Computed values

Compound  Symmetry  Case  Theory  Remark  Theoretical electronic band gap [eV]
Hf2Mn3Fe  #166  -  optPBE-vdW  -  0.00
Li2Si3O7  #57  [100] axis strained by +1.6%, remaining dimensions unchanged  HSE06  -  7.12
Ba3In2Ge4  #12  -  r2SCAN  -  0.00
Zn7CuO8  #123  -  HSE06  doubtful  1.00